| Crystal | Method | Remark | Formation energy [eV] |
|---|---|---|---|
| isolated Ti impurity in HfO2 at Δμ(O) = −2.8 eV | HSE06 hybrid DFT | Fermi level 2 eV below the conduction edge | 0.329 |
| three-coordinate oxygen vacancy neighboring magnesium in ZrO2 at a relative chemical potential Δμ(O) of −4.5 eV | VASP (HSE06 single points, Freysoldt) | Fermi level 2 eV below the conduction edge | 1.92 |